First-principles data

## Fe$_{10}$OF$_{19}$ (space group Amm2, #38)
r2SCAN+U results
mean Bader charge (Fe): 1.65 e
mean Bader charge (O): -1.23 e
mean Bader charge (F): -0.80 e